DFT results

## GaS (gallium(II) sulfide), 2D sheet
DFT-PBEsol results
remark: doubtful
mean nearest-neighbour (NN) spacing: 2.346 Å
mean interatomic distance between gallium and its 4 nearest neighbouring atoms: 2.371 Å

## (010)-oriented ordered Hf0.5Zr0.5O2 surface [No. 7], film thickness 10.1 Å
DFT (r2SCAN) results
mean nearest-neighbour (NN) spacing: 2.056 Å
distance between the top and bottom atomic planes of the slab: 9.283 Å
min. internuclear distance: 1.960 Å